Q: What does DFT-r2SCAN give for Li3CuTe2 (Ibam, no. 72)?
A: The V_zz(Cu) is -0.25 ×10²¹ V/m², the copper electric field gradient (EFG) asymmetry parameter is 0.49, the magnitude of the Cu quadrupole coupling constant is 1.32 MHz, the maximum copper nuclear quadrupole resonance (NQR) frequency is 0.685 MHz, the V_zz(Te) is 15.0 ×10²¹ V/m² and the tellurium electric field gradient (EFG) asymmetry parameter is 0.49.

Task: estimate the DFT-r2SCAN result for BaMg3TiN4 (Cm).
Answer: mean Ba Bader volume 22.8 Å^3, mean Mg Bader volume 5.4 Å^3, mean Ti Bader volume 8.8 Å^3 and mean N Bader volume 19.4 Å^3

Q: What does DFT-r2SCAN give for V5Fe4Co (P4/mmm, no. 123)?
A: The λ at the reflectance dip is 620 nm and the R at the reflectance dip is 50 %.

Task: estimate the DFT-r2SCAN result for Ti3IrGa2 (C2/c).
Answer: V/N 15.4 A^3/atom

Task: estimate the DFT-r2SCAN result for W4Cr3 (P6/mmm, no. 191).
Answer: bulk modulus B_0 305 GPa

Task: estimate the r2SCAN + spin-orbit coupling result for Al2SnO4F2 (Pnma, no. 62).
Answer: magnitude of the valence-band spin splitting 0.00 meV, valence-band linear Rashba/Dresselhaus spin-splitting coefficient 0.00 eV Å, SOC-induced conduction-band spin splitting 0.00 meV and conduction band spin splitting parameter α_c 0.00 eV Å

Task: estimate the r2SCAN+rVV10 result for Cs2AuBr7 (I4/mmm, no. 139).
Answer: in-plane (ab) electron effective mass 0.24 m0

Q: What does DFT-r2SCAN give for Na3Pd3RhO8 (C2/m)?
A: The nearest-neighbour Pd–O distance is 2.00 angstrom, the nearest-neighbour Rh–O distance is 2.06 angstrom and the nearest-neighbour Na–O distance is 2.21 angstrom.

Q: What does DFT-r2SCAN give for La5Ir2 (C2/c)?
A: The log-log slope of magnetic moment versus volume is 2.70 and the K is 45.2 GPa.

Q: What does DFT-r2SCAN give for V6PdAs (Pm-3, no. 200) (remark: metallic, and in good metals electrons carry most of the heat)?
A: The bulk/shear modulus ratio is 2.14, the speed of longitudinal sound waves is 6.62 km s⁻¹, the transverse elastic wave velocity v_t is 3.56 km s⁻¹, the Debye velocity is 3.97 km s⁻¹, the Debye temperature θ_D is 497 K and the κ_ph,min is 1.4 W/m·K.

Task: estimate the DFT-r2SCAN result for Zr2PdPtCu2In2 (P-4m2, no. 115).
Answer: D(E_F) 0.37 per eV per atom

Q: What does r2SCAN+rVV10 give for OsCl2F2 (Cmmm)?
A: The mean Os Bader volume is 13.2 Å^3, the mean Cl Bader volume is 22.7 Å^3 and the mean F Bader volume is 14.3 Å^3.

Task: estimate the DFT-r2SCAN result for MgAuGa5 (P4/mmm, no. 123).
Answer: V_zz(Mg) 0.50 ×10²¹ V/m², magnesium electric field gradient (EFG) asymmetry parameter 0.00, magnitude of the Mg quadrupole coupling constant 2.42 MHz and maximum magnesium nuclear quadrupole resonance (NQR) frequency 0.726 MHz

Q: What does DFT-r2SCAN give for Sc2RuP (Amm2)?
A: The stiffness matrix element C44 is 49.4 GPa, the stiffness matrix element C55 is 62.9 GPa and the stiffness matrix element C66 is 62.7 GPa.

Q: What does DFT-r2SCAN give for Sc6RuIn5 (Cmmm, no. 65)?
A: The L* (CIELAB colour) is 77, the redness (a*) is 2, the b* is -1 and the C* is 2.

Task: estimate the DFT-r2SCAN result for Na3Dy3PaS8 (R-3m, no. 166).
Answer: in-plane (ab) electron effective mass 0.94 m0 and m_e* along c 0.98 m0